DFT results

bare Cu(111), reaction C6H9* + H2 → BuCCH + H* at a full inhibitor layer of 1-hexyne (bound by BuCCH → C6H9* + ½ H2; 6.1 per nm²), 1.48 nm² cell
functional: r²SCAN+rVV10
remark: this method missed its lab check on layers' densities and losses; a higher saddle may lie on the way; a lower path may exist
transition-state energy relative to the separated reactants: 1.29 eV
largest barrier from a minimum on the path itself: 1.09 eV

W(110) (clean surface), reaction HfCp(OMe)3 → Hf(C5H5)(OMe)2* + OMe* (HfCp(OMe)3 = (cyclopentadienyl)trimethoxohafnium) at a full inhibitor layer of butanethiol (bound by BuSH → C4H9S* + ½ H2; 6.1 per nm²), less one molecule per cell,, surface cell area 1.48 nm²
functional: optB88-vdW//r²SCAN+rVV10
remark: not checked against measurements; from a constrained structure, not a true saddle; the inhibitors move aside, over an unknown barrier; the reference layer relaxed to a lower form
transition-state energy relative to the separated reactants: 3.28 eV
reaction barrier from the adsorbed state: 4.24 eV
inhibitor-induced shift in transition-state energy (inhibited minus uninhibited surface, each at its best site): 6.10 eV

bare Ru(0001), reaction Ru(tmm)(CO)3 → Ru(tmm)(CO)2* + CO* (Ru(tmm)(CO)3 = tricarbonyl(trimethylenemethane)ruthenium) at a full inhibitor layer of 1-octanethiol (bound by OctSH → C8H17S* + ½ H2; 5.7 per nm²), less one molecule per cell,, 1.57 nm² cell
functional: rev-vdW-DF2//r²SCAN+rVV10
remark: not checked against measurements; the inhibitors move aside, over an unknown barrier; the reference layer relaxed to a lower form; the top may be a constrained point on the way into the layer
transition-state energy relative to the separated reactants: 1.05 eV
inhibitor-induced shift in transition-state energy (inhibited minus uninhibited surface, each at its best site): 4.39 eV

pristine (100) surface of TiN, reaction [C4H9S]* + Ru(cymene)(chd) → [C4H9S]Ru(cymene)* + chd (Ru(cymene)(chd) = (1,3-cyclohexadiene)(p-cymene)ruthenium) at a full inhibitor layer of butanethiol (bound by BuSH → C4H9S* + ½ H2; 5.6 per nm²), less one molecule per cell,, surface cell area 1.78 nm²
functional: r²SCAN+rVV10
remark: not checked against measurements; from a constrained structure, not a true saddle; its electronic state is in doubt; the reference layer relaxed to a lower form
transition-state energy relative to the separated reactants: 3.53 eV
reaction barrier from the adsorbed state: 4.21 eV

hydroxylated monoclinic HfO2(-111), with 2.3 terminal OH and 2.3 bridging OH per nm², reaction O-[C3H9Si]* + HfCl4 → O-HfCl3* + [C3H9Si]Cl at a full inhibitor layer of (dimethylamino)trimethylsilane (bound by SiMe3(NMe2) + H* → SiC3H9* + C2H7N; 3.1 per nm²), 1.31 nm² cell
functional: ωB97M-V//r²SCAN+rVV10
remark: not checked against measurements; a higher saddle may lie on the way
transition-state energy relative to the separated reactants: 1.87 eV
reaction barrier from the adsorbed state: 2.27 eV

NH$_{2}$/NH-terminated amorphous Si$_{3}$N$_{4}$ (4.3 NH$_{2}$/nm², 4.3 NH/nm²), reaction N-[C6H12BO2]* + HfCl4 → N-HfCl3* + [C6H12BO2]Cl at a full inhibitor layer of pinacolborane (bound by HBpin + H* → BC6H12O2* + H2; 1.7 per nm²), surface cell area 1.16 nm²
functional: ωB97M-V//r²SCAN+rVV10
remark: not checked against measurements; an unconfirmed saddle; its edge-sharing tetrahedra may be unusually reactive; one patch of a glass that a learned potential made; the slab has a lower form
transition-state energy relative to the separated reactants: -0.19 eV
reaction barrier from the adsorbed state: 1.75 eV

amorphous SiO2 with 4.1 OH per nm², reaction O-H* + Ru(EtCp)2 → O-Ru(EtCp)* + EtCpH (Ru(EtCp)2 = bis(ethylcyclopentadienyl)ruthenium) at a full inhibitor layer of benzoic acid (bound by PhCOOH + OH* → C7H5O2* + H2O; 3.4 per nm²), less one molecule per cell,, 1.45 nm² cell
functional: HSE06-D3(BJ)//r²SCAN+rVV10
remark: not checked against measurements; one patch of a glass that a learned potential made; the slab has a lower form
transition-state energy relative to the separated reactants: 2.84 eV
reaction barrier from the adsorbed state: 4.10 eV
energy change of reaction from isolated reactants to adsorbed products: 2.16 eV
ΔE, separated reactants → separated products: 2.39 eV

Mo(110) (clean surface), reaction Mo(CO)6 → Mo(CO)5* + CO* at a full inhibitor layer of butanethiol (bound by BuSH → C4H9S* + ½ H2; 5.9 per nm²), surface cell area 1.54 nm²
functional: rev-vdW-DF2//r²SCAN+rVV10
remark: not checked against measurements; a higher saddle may lie on the way; the inhibitors move aside, over an unknown barrier; the top is only an upper limit; the top may be a constrained point on the way into the layer
transition-state energy relative to the separated reactants: 1.73 eV
inhibitor-induced shift in transition-state energy (inhibited minus uninhibited surface, each at its best site): 6.36 eV